At the r2SCAN+rVV10 level, yttrium bismuth selenide (Y₄Bi₃Se) (Cmmm, no. 65) shows an ε_1 at 633 nm of 10 and an imaginary part of the dielectric constant at a wavelength of 633 nm of 10. According to DFT-r2SCAN, Sc2Ni (Pnma) has an ε_1 at 633 nm of 1.9 and an imaginary part of the dielectric constant at a wavelength of 633 nm of 19. According to DFT-r2SCAN, ThZn2 (P6/mmm) has an ε_1 at 633 nm of -13 and an imaginary part of the dielectric constant at a wavelength of 633 nm of 33. At the DFT-r2SCAN level, InGa₂Sn₃ intermetallic (Pn3̄m, no. 224) shows an ε_1 at 633 nm of -25 and an imaginary part of the dielectric constant at a wavelength of 633 nm of 20. According to DFT-r2SCAN, hafnium copper phosphide (HfCuP₂) (P4/nmm, no. 129) has an ε_1 at 633 nm of 2.0 and an imaginary part of the dielectric constant at a wavelength of 633 nm of 21. At the DFT-r2SCAN level, YZr₂Zn intermetallic (P4mm, no. 99) shows an ε_1 at 633 nm of -4.5 and an imaginary part of the dielectric constant at a wavelength of 633 nm of 18. According to DFT-r2SCAN, Sc₅Ir₄Ga intermetallic (P4/mmm, no. 123) has an ε_1 at 633 nm of -7.7 and an imaginary part of the dielectric constant at a wavelength of 633 nm of 16. At the DFT-r2SCAN level, SrAgAu intermetallic (P6̄m2, no. 187) shows an ε_1 at 633 nm of -6.5 and an imaginary part of the dielectric constant at a wavelength of 633 nm of 15. According to DFT-r2SCAN, yttrium zinc sulfide (Y₂ZnS) (Cmcm, no. 63) has an ε_1 at 633 nm of -7.4 and an imaginary part of the dielectric constant at a wavelength of 633 nm of 8.6. At the DFT-r2SCAN level, Zr5AgPb3 (P63/mcm) shows an ε_1 at 633 nm of 4.6 and an imaginary part of the dielectric constant at a wavelength of 633 nm of 19. According to DFT-r2SCAN, Zr4AgSi4 (C2/m) has an ε_1 at 633 nm of 4.1 and an imaginary part of the dielectric constant at a wavelength of 633 nm of 19. According to DFT-r2SCAN, Co₂SrP₂N (I4/mmm, no. 139) has an ε_1 at 633 nm of 3.8 and an imaginary part of the dielectric constant at a wavelength of 633 nm of 7.5. According to DFT-r2SCAN, Sc5Ru4Ir (P4/mmm) has an ε_1 at 633 nm of 2.7 and an imaginary part of the dielectric constant at a wavelength of 633 nm of 7.9. At the DFT-r2SCAN level, K₃SrB₂O₆ (P3̄m1, no. 164) shows an ε_1 at 633 nm of 1.8 and an imaginary part of the dielectric constant at a wavelength of 633 nm of 0.02. At the DFT-r2SCAN level, calcium zinc nitride (Ca₆Zn₂N) (Fm3̄m, no. 225) shows an ε_1 at 633 nm of -2.4 and an imaginary part of the dielectric constant at a wavelength of 633 nm of 9.0. At the DFT-r2SCAN level, CaPd4Ag8 (I4/mmm) shows an ε_1 at 633 nm of -6.2 and an imaginary part of the dielectric constant at a wavelength of 633 nm of 11. At the DFT-r2SCAN level, Zr₂PtGa₈ intermetallic (P4/mmm, no. 123) shows an ε_1 at 633 nm of -3.1 and an imaginary part of the dielectric constant at a wavelength of 633 nm of 19. At the DFT-r2SCAN level, yttrium platinum gallium silicide (Y₂Pt₄Ga₃Si) (P4̄m2, no. 115) shows an ε_1 at 633 nm of -7.0 and an imaginary part of the dielectric constant at a wavelength of 633 nm of 15. At the r2SCAN+rVV10 level, La₄BBr₅ (C2/m, no. 12) shows an ε_1 at 633 nm of 3.5 and an imaginary part of the dielectric constant at a wavelength of 633 nm of 3.1. According to DFT-r2SCAN, LaAuIn₄ intermetallic (Cmcm, no. 63) has an ε_1 at 633 nm of -8.6 and an imaginary part of the dielectric constant at a wavelength of 633 nm of 24. At the DFT-r2SCAN level, Pd₁₂AgAl₃ intermetallic (P4/mmm, no. 123) shows an ε_1 at 633 nm of -9.1 and an imaginary part of the dielectric constant at a wavelength of 633 nm of 22. According to DFT-r2SCAN, calcium hafnium nitride (CaHf₃N₄) (P6₃/mmc, no. 194) has an ε_1 at 633 nm of -8.3 and an imaginary part of the dielectric constant at a wavelength of 633 nm of 3.6. According to DFT-r2SCAN, ZrCu2P2 (P-3m1) has an ε_1 at 633 nm of 9.5 and an imaginary part of the dielectric constant at a wavelength of 633 nm of 15. At the DFT-r2SCAN level, LaRhPt₂ intermetallic (R3̄m, no. 166) shows an ε_1 at 633 nm of -4.9 and an imaginary part of the dielectric constant at a wavelength of 633 nm of 27. According to DFT-r2SCAN, Ca₂Ag₂In₃ intermetallic (C2/m, no. 12) has an ε_1 at 633 nm of -11 and an imaginary part of the dielectric constant at a wavelength of 633 nm of 17. According to DFT-r2SCAN, Hf₂SbAs (R3m, no. 160) has an ε_1 at 633 nm of 6.4 and an imaginary part of the dielectric constant at a wavelength of 633 nm of 20. According to DFT-r2SCAN, Zr₃Mn₂Ga intermetallic (P4/mmm, no. 123) has an ε_1 at 633 nm of -3.1 and an imaginary part of the dielectric constant at a wavelength of 633 nm of 25. According to DFT-r2SCAN, CaSr₂SiO (P4/mmm, no. 123) has an ε_1 at 633 nm of 9.0 and an imaginary part of the dielectric constant at a wavelength of 633 nm of 8.3. According to DFT-r2SCAN, lanthanum ruthenium rhodium silicide (La₂Ru₃RhSi₄) (P4̄m2, no. 115) has an ε_1 at 633 nm of 5.0 and an imaginary part of the dielectric constant at a wavelength of 633 nm of 16. According to DFT-r2SCAN, Y₃Ni₂Al₇ intermetallic (R3̄m, no. 166) has an ε_1 at 633 nm of 6.6 and an imaginary part of the dielectric constant at a wavelength of 633 nm of 22. According to DFT-r2SCAN, LaPdCuSb2 (P4/nmm) has an ε_1 at 633 nm of -1.1 and an imaginary part of the dielectric constant at a wavelength of 633 nm of 19. At the DFT-r2SCAN level, YNi₄In₈ intermetallic (I4/mmm, no. 139) shows an ε_1 at 633 nm of 4.5 and an imaginary part of the dielectric constant at a wavelength of 633 nm of 25.